First-principles data

| formula | space group | system | method | remark | result |
|---|---|---|---|---|---|
| IrPTe | P2₁3, #198 | neutral antisite P on the Ir sublattice (P_Ir), 24-atom simulation cell | r2SCAN | - | average outward relaxation of the first-neighbor shell around the defect 0.081 Å; maximum atomic displacement in the host lattice 0.106 Å |
| BaSi₇P₁₀ | P1, #1 | Se substitutional on P (Se_P) (site 3 of 10), 1 out of 20 | HSE06 | doubtful: it includes the strain energy of another functional's geometry | substitution energy 0.82 eV |
| Ta₄W₃Ru | Pmmm, #47 | neutral W monovacancy (V_W) (site 2 of 2), 32-atom simulation cell | PBEsol | - | density of states N(E) averaged over approximately E_F ± 0.4 eV 0.602 states/eV per atom |
| NiNbGe2 | P4/nmm | - | r2SCAN | - | theoretical band gap 0.00 eV |
| ZrTa₂AlC₂ | P6₃/mmc, #194 | neutral Zr monovacancy (V_Zr), 48-atom simulation cell | HSE06 | doubtful: the average over energy may be far from the value at the Fermi level itself, and can even change the other way | density of states N(E) averaged over approximately E_F ± 0.4 eV 0.225 states/eV per atom |
| ScIn2N3 | Immm | (010) surface, 7.0 Å film | HSEsol | - | theoretical band gap 1.48 eV |
| ScCoTiSi₂ | C2/m, #12 | - | r2SCAN+rVV10 | - | mean atomic volume 14.7 A^3/atom |
| CsPtF₆ | - | (112̄0)-oriented film, ca. 8 Å thick, in the ordered crystal's own setting | PBEsol | - | density of states N(E) averaged over approximately E_F ± 0.2 eV 1.807 states/eV per atom |